Hf₂TiSiC₄ [No. 156] (P3m1 ordering, 10% unlike pairs) was studied in HSE06 hybrid DFT, where its crystal density equals 7.309 g/cm3, its average nearest-neighbor distance ⟨dNN⟩ equals 2.015 Å, its unit cell dimension a equals 3.404 Å and its c equals 21.77 Å.